K2Sb2(SO4)F6 (P21/c) was studied in r2SCAN shifted to the HSE06 gap, where its refractive index at long wavelengths equals 1.61, its electronic permittivity equals 2.61, its refractive index at 589 nm equals 1.64, its birefringence at long wavelengths equals 0.071, its birefringence at 589 nm equals 0.081 and its Abbe number equals 42.
BaBiAuSe3 (P21/m) was studied in r2SCAN shifted to the HSE06 gap+SOC, where its refractive index at long wavelengths equals 3.19, its electronic permittivity equals 10.2, its refractive index at 589 nm equals 3.78, its birefringence at long wavelengths equals 0.189, its birefringence at 589 nm equals 0.108 and its onset of direct absorption at 1 per μm equals 1.33 eV.
BaSF₆ (C2) was studied in r2SCAN shifted to the HSE06 gap, where its refractive index at long wavelengths equals 1.58, its electronic permittivity equals 2.49, its refractive index at 589 nm equals 1.60, its birefringence at long wavelengths equals 0.112, its birefringence at 589 nm equals 0.123 and its Abbe number equals 49.
VS (Cmcm) was studied in r2SCAN shifted to the HSE06 gap, where its refractive index at long wavelengths equals 2.99, its electronic permittivity equals 8.93, its refractive index at 589 nm equals 3.30, its birefringence at long wavelengths equals 0.228, its birefringence at 589 nm equals 0.319 and its Abbe number equals 6.5.
Within r2SCAN+U shifted to the HSE06 gap, GaTiF6 (P-1) is found to have a refractive index at long wavelengths of 1.49, an electronic permittivity of 2.23, a refractive index at 589 nm of 1.50, a birefringence at long wavelengths of 0.015, a birefringence at 589 nm of 0.015 and a Abbe number of 63.
Within r2SCAN shifted to the HSE06 gap, NaOsO2F2 (P21/c) is found to have a refractive index at long wavelengths of 2.59, an electronic permittivity of 6.72, a refractive index at 589 nm of 3.68, a birefringence at long wavelengths of 0.967, a birefringence at 589 nm of 2.344 and an onset of direct absorption at 1 per μm of 2.12 eV.
LiTl₂AlF₆ (Fm-3m) was studied in r2SCAN shifted to the HSE06 gap, where its refractive index at long wavelengths equals 1.75, its electronic permittivity equals 3.08, its refractive index at 589 nm equals 1.78, its Abbe number equals 35, its onset of direct absorption at 1 per μm equals 5.51 eV and its theoretical onset above band gap equals 0.00 eV.
Rb4KPu3O12 (Im-3m) was studied in r2SCAN shifted to the HSE06 gap, where its refractive index at long wavelengths equals 2.10, its electronic permittivity equals 4.43, its refractive index at 589 nm equals 2.29, its onset of direct absorption at 1 per μm equals 2.49 eV, its theoretical onset above band gap equals 0.27 eV and its onset of direct absorption at 10 per μm equals 2.69 eV.
C₁₀H₂₀N₆NiO₈S₂ (P-1) was studied in r2SCAN+rVV10 shifted to the HSE06 gap, where its refractive index at long wavelengths equals 1.71, its electronic permittivity equals 2.91, its refractive index at 589 nm equals 1.73, its birefringence at long wavelengths equals 0.286, its birefringence at 589 nm equals 0.310 and its Abbe number equals 40.
C₆H₁₄N₄O₆Zn (P-1) was studied in r2SCAN+rVV10 shifted to the HSE06 gap, where its refractive index at long wavelengths equals 1.59, its electronic permittivity equals 2.53, its refractive index at 589 nm equals 1.61, its birefringence at long wavelengths equals 0.143, its birefringence at 589 nm equals 0.149 and its Abbe number equals 55.
Within r2SCAN shifted to the HSE06 gap, TlPO₃ (P2₁/c) is found to have a refractive index at long wavelengths of 1.81, an electronic permittivity of 3.28, a refractive index at 589 nm of 1.85, a birefringence at long wavelengths of 0.052, a birefringence at 589 nm of 0.057 and a Abbe number of 35.
Y₂MgPtO₆ (R3) was studied in r2SCAN shifted to the HSE06 gap, where its refractive index at long wavelengths equals 2.10, its electronic permittivity equals 4.42, its refractive index at 589 nm equals 2.15, its birefringence at long wavelengths equals 0.052, its birefringence at 589 nm equals 0.054 and its Abbe number equals 30.
TlGaSiF₆ (P3m1) was studied in r2SCAN shifted to the HSE06 gap, where its refractive index at long wavelengths equals 1.66, its electronic permittivity equals 2.77, its refractive index at 589 nm equals 1.69, its birefringence at long wavelengths equals 0.016, its birefringence at 589 nm equals 0.016 and its Abbe number equals 33.
Within r2SCAN+rVV10 shifted to the HSE06 gap, CsHgAuS₂ (Cmme) is found to have a refractive index at long wavelengths of 2.40, an electronic permittivity of 5.74, a refractive index at 589 nm of 2.59, a birefringence at long wavelengths of 0.118, a birefringence at 589 nm of 0.141 and an onset of direct absorption at 1 per μm of 2.69 eV.
Within r2SCAN+rVV10 shifted to the HSE06 gap, HgAlTeBr (P3m1) is found to have a refractive index at long wavelengths of 2.37, an electronic permittivity of 5.60, a refractive index at 589 nm of 2.56, a birefringence at long wavelengths of 0.052, a birefringence at 589 nm of 0.089 and a Abbe number of 8.2.
BiAlTeO6 (P312) was studied in r2SCAN shifted to the HSE06 gap, where its refractive index at long wavelengths equals 2.06, its electronic permittivity equals 4.22, its refractive index at 589 nm equals 2.11, its birefringence at long wavelengths equals 0.011, its birefringence at 589 nm equals 0.015 and its Abbe number equals 26.